Ca3Sr5N4Se [Cm] was studied in r²SCAN+D3(BJ)-ATM (remark: doubtful: the cell and its end members may not have kept one structure), where its E_mix (ref. Ca8N4Se and Sr8N4Se, both F-43m) equals -17.73 meV atom⁻¹.